DFT results

According to r2SCAN+rVV10, the etch step (*O)3Si(OH) + HF(g) + H2O(g) → (*O)2SiF(OH) + *OH + H2O(g) (HF breaking the Si-O back bond, with H2O as the proton's relay) on (10-10) face of α-quartz SiO2 carrying 7.6 vicinal silanol groups per nm² (1.31 nm² cell) (remark: not checked against measurements) has a total adsorption energy of the two co-adsorbed reactants (negative for exothermic adsorption) of -1.47 eV, a reaction energy from separated reactants to separated products of 0.17 eV, an overall reaction energy at the best site identified (reactants and products both separated) of -0.46 eV and a reaction energy from separated reactants to adsorbed products of -0.37 eV.